DFT results

Formula	Symmetry	Theory	Result
ordered V2Te0.5Se0.5	Imma	r2SCAN+rVV10	enthalpy of formation -0.4 eV atom⁻¹
Ir2Ni2GeSi	P4mm	MACE-MPA-0 (machine-learned potential)	bulk modulus B 222 GPa